DFT results

r2SCAN+U shifted to the HSE06 gap gives Sr3Co2O4Cl2 (space group I4/mmm) a refractive index at long wavelengths of 1.96, an electronic permittivity of 3.84, a refractive index at 589 nm of 2.02, a birefringence at long wavelengths of 0.031, a birefringence at 589 nm of 0.040 and a Abbe number of 21. r2SCAN shifted to the HSE06 gap + spin-orbit coupling gives BiBrCl4 (space group C2/c, no. 15) a refractive index at long wavelengths of 2.09, an electronic permittivity of 4.36, a refractive index at 589 nm of 2.20, a birefringence at long wavelengths of 0.475, a birefringence at 589 nm of 0.561 and a Abbe number of 12. r2SCAN shifted to the HSE06 gap predicts that europium thioaluminate (space group Cccm, no. 66) has a refractive index at long wavelengths of 2.05, an electronic permittivity of 4.19, a refractive index at 589 nm of 2.10, a birefringence at long wavelengths of 0.033, a birefringence at 589 nm of 0.034 and a Abbe number of 27. r2SCAN shifted to the HSE06 gap + spin-orbit coupling predicts that Fr3(B12H12)At (space group R-3m) has a refractive index at long wavelengths of 1.80, an electronic permittivity of 3.25, a refractive index at 589 nm of 1.84, a birefringence at long wavelengths of 0.008, a birefringence at 589 nm of 0.011 and a Abbe number of 31. r2SCAN+rVV10 shifted to the HSE06 gap predicts that CsCeS2F (space group P21/m, no. 11) has a refractive index at long wavelengths of 2.11, an electronic permittivity of 4.44, a refractive index at 589 nm of 2.31, a birefringence at long wavelengths of 0.391, a birefringence at 589 nm of 0.576 and an onset of direct absorption at 1 per μm of 2.70 eV. r2SCAN shifted to the HSE06 gap gives CaEuNBr (space group R3m, no. 160) a refractive index at long wavelengths of 2.54, an electronic permittivity of 6.47, a refractive index at 589 nm of 2.54, a birefringence at long wavelengths of 0.252, a birefringence at 589 nm of 0.070 and an onset of direct absorption at 1 per μm of 1.52 eV. r2SCAN shifted to the HSE06 gap predicts that Ba2EuNbO6 (space group Fm-3m, no. 225) has a refractive index at long wavelengths of 1.96, an electronic permittivity of 3.85, a refractive index at 589 nm of 2.00, a Abbe number of 36, an onset of direct absorption at 1 per μm of 3.92 eV and a calculated onset above band gap of 0.17 eV. r2SCAN+rVV10 shifted to the HSE06 gap gives C11H16BNO4 (space group P21, no. 4) a refractive index at long wavelengths of 1.66, an electronic permittivity of 2.75, a refractive index at 589 nm of 1.69, a birefringence at long wavelengths of 0.133, a birefringence at 589 nm of 0.147 and a Abbe number of 33. r2SCAN+rVV10 shifted to the HSE06 gap predicts that C3H9In (space group R-3, no. 148) has a refractive index at long wavelengths of 1.64, an electronic permittivity of 2.70, a refractive index at 589 nm of 1.68, a birefringence at long wavelengths of 0.003, a birefringence at 589 nm of 0.005 and a Abbe number of 28. r2SCAN shifted to the HSE06 gap gives tungsten trioxide (space group P4/nmm, no. 129) a refractive index at long wavelengths of 2.33, an electronic permittivity of 5.45, a refractive index at 589 nm of 2.52, a birefringence at long wavelengths of 0.221, a birefringence at 589 nm of 0.364 and an onset of direct absorption at 1 per μm of 2.85 eV. In experiments on WO3 (P21/c), the refractive index is 2.5 (single crystal, 298 K, mean of principal indices, modified Chaulnes method), the electronic permittivity is 5 (300 K) and the size of the birefringence is 0.42 (single crystal, 298 K, maximum birefringence, modified Chaulnes method). r2SCAN shifted to the HSE06 gap predicts that ZrO2 (space group Pnma) has a refractive index at long wavelengths of 2.14, an electronic permittivity of 4.60, a refractive index at 589 nm of 2.19, a birefringence at long wavelengths of 0.073, a birefringence at 589 nm of 0.078 and a Abbe number of 40. In experiments on ZrO2 (baddeleyite, P21/c), the size of the birefringence is 0.07 (single crystal, at 589 nm). In experiments on ZrO2 (phase not stated), the refractive index is 2.2 (average index) and the electronic permittivity is 4.8 (from refractive index squared). r2SCAN+rVV10 shifted to the HSE06 gap predicts that C17H15NO3 (space group P-1, no. 2) has a refractive index at long wavelengths of 1.84, an electronic permittivity of 3.40, a refractive index at 589 nm of 1.93, a birefringence at long wavelengths of 0.296, a birefringence at 589 nm of 0.363 and a Abbe number of 12. r2SCAN shifted to the HSE06 gap + spin-orbit coupling predicts that KNa4I5 (space group Immm, no. 71) has a refractive index at long wavelengths of 1.82, an electronic permittivity of 3.32, a refractive index at 589 nm of 1.87, a birefringence at long wavelengths of 0.001, a birefringence at 589 nm of 0.002 and a Abbe number of 24. r2SCAN shifted to the HSE06 gap predicts that In2Sn2O7 (space group Fd-3m, no. 227) has a refractive index at long wavelengths of 2.04, an electronic permittivity of 4.15, a refractive index at 589 nm of 2.11, an onset of direct absorption at 1 per μm of 2.97 eV, a calculated onset above band gap of 0.99 eV and an onset of direct absorption at 10 per μm of 4.01 eV. r2SCAN+rVV10 shifted to the HSE06 gap predicts that LaUO2I2 (space group P4mm, no. 99) has a refractive index at long wavelengths of 2.24, an electronic permittivity of 5.02, a refractive index at 589 nm of 2.58, a birefringence at long wavelengths of 0.157, a birefringence at 589 nm of 0.343 and an onset of direct absorption at 1 per μm of 2.13 eV. r2SCAN shifted to the HSE06 gap gives HfTe3O8 (space group Ia-3) a refractive index at long wavelengths of 2.06, an electronic permittivity of 4.23, a refractive index at 589 nm of 2.11, a Abbe number of 28, an onset of direct absorption at 1 per μm of 5.26 eV and a calculated onset above band gap of 0.02 eV.